{"compound": "Ti3Al3C4", "space_group": "P3m1, #156", "system": "on the lattice of Hf3Ti3C4", "method": "GGA-PBE", "near-Fermi-level density of states (DOS, window half-width ≈ 0.2 eV) [states/eV per atom]": 0.582}
{"compound": "GaInNAs", "space_group": "P3m1, #156", "method": "SCAN", "near-Fermi-level density of states (DOS, window half-width ≈ 0.2 eV) [states/eV per atom]": 0.095}
{"compound": "NiCo2Fe3", "space_group": "Cmmm, #65", "system": "-1.5% uniaxial strain along [010]", "method": "GGA-PBE", "near-Fermi-level density of states (DOS, window half-width ≈ 0.2 eV) [states/eV per atom]": 0.934, "spin polarization near the Fermi level [%]": -71.83, "max. atomic spin moment ms [μB]": 2.730, "total energy per atom referenced to zero strain [meV/atom]": 0.527, "uniaxial stress (+ tensile, − compressive) [GPa]": -1.507}
{"compound": "AuHf", "space_group": "Pm-3m, #221", "method": "GGA-PBEsol", "remark": "doubtful", "near-Fermi-level density of states (DOS, window half-width ≈ 0.2 eV) [states/eV per atom]": 1.261}